Calculated properties

formula; symmetry; system; theory; remark; result
amorphous InZnO_x (In/Zn = 2/1); -; "O atom (bonded to 2 In and 2 Zn; 2.90 Å from the defect) at an O vacancy (charge 0; the missing O was bonded to 2 In and 1 Zn; nearest metals In at 1.5 Å, In at 1.9 Å, Zn at 2.1 Å, Zn at 3.6 Å and In at 3.6 Å)"; r2SCAN meta-GGA; "such values missed their lab check; a learned potential made the glass; includes a lasting rearrangement of the glass"; "¹⁷O C_Q 1.42 MHz; electric-field-gradient (EFG) asymmetry η 0.67"
COOH adsorbed on Ru(0001) precovered with 5.9 Cl per nm²; -; 1.02 nm² cell; RPBE//rev-vdW-DF2; the same calculation in rev-vdW-DF2 missed its lab check on clean surfaces; "formation energy relative to H2O(g), CH4(g) and H2(g) 2.30 eV; ΔΔE_ads vs. clean surface (positive = weaker binding) 0.43 eV"
amorphous GaZnO_x (Ga/Zn = 1/2); -; "O atom (bonded to 4 Zn; 2.89 Å from the defect) at an O vacancy (charge 0; the missing O was bonded to 1 Ga and 3 Zn; nearest metals Zn at 1.5 Å, Ga at 1.7 Å, Zn at 2.2 Å, Zn at 2.2 Å and Zn at 3.3 Å)"; HSE06 on r²SCAN geometries; "such values missed their lab check; a learned potential made the glass; the sign means little, as η is near 1"; ¹⁷O C_Q 1.34 MHz
amorphous InGaO_x (In/Ga = 1/5); -; "O atom (bonded to 3 Ga; 3.70 Å from the defect) at interstitial H (charge +1; as a hydroxyl; nearest metals Ga at 2.4 Å, Ga at 2.6 Å, Ga at 2.7 Å, In at 2.8 Å and In at 2.9 Å)"; HSE06 on r²SCAN geometries; "such values missed their lab check; a learned potential made the glass"; ¹⁷O C_Q 5.57 MHz
Si(100)-p(2×2) + 3.4 S/nm², adsorbed on the bare buckled-dimer surface; -; 1.18 nm² cell; r²SCAN+rVV10; "a rebuilt layer, which a real surface needn't reach; this method missed its lab check on level shifts"; "highest occupied energy level in the top half of the slab with respect to vacuum -5.98 eV; E_LUMO − E_vac for the upper half of the slab -5.23 eV"
gaseous MgCp(SiH3); -; name: (cyclopentadienyl)(silyl)magnesium; binary-encounter-Bethe (BEB) theory on G0W0 levels//ωB97X-D3(BJ); not checked against measurements; electron energy at the peak of the ionisation cross section 62 eV
substitutional F at the S site in a freestanding 2H-WS2 monolayer under a tensile biaxial strain of 4%; -; -; HSE06 hybrid DFT; such sites, shapes and spins missed their lab check; "N_↑ − N_↓ (q = +1) 0.0 μ_B; F–W bond length to the nearest neighbor (q = +1) 2.26 Å; F Bader charge, charge state +1 -0.74 e; N_↑ − N_↓ (q = 0) 1 μ_B; F–W bond length to the nearest neighbor (q = 0) 2.15 Å; F Bader charge, charge state 0 -0.75 e"
abstraction reaction RhF6 + SiCl3 → RhF5 + SiCl3F in the gas phase; -; -; PBE0-D3(BJ)//ωB97X-D3(BJ); the same calculation in ωB97M-V missed its lab check on transition metals' reaction enthalpies; heat of reaction ΔH at 298 K -435.9 kJ mol⁻¹
4H-SiC; P63mc; defect pair of Sc on the Si site and B on the Si site, 4H polytype, charge 0, C1 symmetry, local vibrational mode: the 3rd highest of 3, mostly of atoms other than the defect's B, in a phonon gap; PBEsol at r²SCAN's lattice; its lab check passed, but had no case like this; harmonic wavenumber 665 cm^-1
gaseous BiBr; -; name: bismuth monobromide; binary-encounter-Bethe (BEB) theory on G0W0 levels//ωB97X-D3(BJ); not checked against measurements; "total ionisation cross section σ_ion for 10 eV electrons 0.564 Å²; total ionisation cross section σ_ion for 12 eV electrons 1.66 Å²; total ionisation cross section σ_ion for 15 eV electrons 3.69 Å²; total ionisation cross section σ_ion for 20 eV electrons 6.12 Å²; total ionisation cross section σ_ion for 30 eV electrons 8.76 Å²; total ionisation cross section σ_ion for 50 eV electrons 9.98 Å²"
HfO2/SiO2 gate stack on Si(110); -; "Hf atom (bonded to 5 O at 1.87 to 2.10 Å; 3.6 Å from the defect's centre; 4.0 Å into the amorphous HfO2 from the SiO2/HfO2 interface nearest the channel's lower face) at interstitial H (charge +1; 2.4 Å into the amorphous HfO2 from the SiO2/HfO2 interface nearest the channel's lower face) in a stack"; PBEsol ΔSCF on HSE06 geometries; "atoms' shifts narrowly missed their lab check; one small model of the interface; without the defect, a final state kept from drawing electrons into an empty level; a final state kept from drawing electrons into an empty level; the frozen core made Hf's shifts 21% too large in test molecules"; "EB(Hf 4f, with defect) − EB(Hf 4f, same atom without defect) 0.03 eV; initial-state Hf 4f binding energy shift relative to the same atom in the defect-free structure 0.04 eV; contribution of final-state screening to the hafnium 4f XPS shift compared with the same atom without the defect -0.01 eV"
clean monoclinic HfO2(001) surface; -; "C atom (bonded to 2 H, C and Ga; one of 2 alike) of intact adsorbed GaEt3, coverage 0.95 per nm²"; r²SCAN on r²SCAN+rVV10 geometries; the surface is metastable, as it has a lower form; "ground-state Bader charge of C -0.33 e; final-state Bader charge of C, including the core-hole charge -1.14 e; Bader electrons gained by the adsorbate upon core-hole creation (overestimates the charge transfer) 0.13; range of initial-state C 1s core-level shifts among like atoms (max − min) 0.10 eV"
a free-standing (111) film of 5 cation layers cut from cubic (Fm-3m) ZrO2; -; at +3% biaxial strain, bare, held to its symmetry; one-shot HSE06 on r²SCAN+rVV10 orbitals and geometries; "not checked against measurements; keeps its phase only while its symmetry is held; the k-mesh can miss a band edge"; Eea relative to the bulk conduction-band edge (mean of both sides) 2.60 eV
gaseous Ni(tmeda)ClF; -; tmeda: tetramethylethylenediamine; ωB97M-V//ωB97X-D3(BJ); -; spin multiplicity of the ground state 3
(101)-oriented alpha-cristobalite SiO2 with 4.9 Q3 Si-OH surface sites per nm²; -; those unreacted O-H bonds that were held in place (4 per cell) around the step O-H* + SiMe3(NC4H8) → O-SiMe2(NC4H8)* + CH4, 1.6 nm² cell; finite-field PBEsol; "not checked against measurements; the product may have lower forms; each bond is taken as a local mode"; total IR int. of their str. modes (after step, out-of-plane E-field) 19 km/mol
gas-phase silylation MoCp2Cl2 + SiH4 → Mo(SiH3)CpCl2 + CpH; -; -; transition-state theory with Eckart tunneling on ωB97M-V//ωB97X-D3(BJ); "not checked against measurements; needs a change of spin, so may be far slower; another path, which needs no crossing of spins, may set the rate"; "log10 of the per-collision reaction probability at 100 °C for the triplet pathway in the high-pressure limit -30.5; log10 of the per-collision reaction probability at 200 °C for the triplet pathway in the high-pressure limit -24.8; log10 of the per-collision reaction probability at 300 °C for the triplet pathway in the high-pressure limit -21.1; log10 of the per-collision reaction probability at 400 °C for the triplet pathway in the high-pressure limit -18.4"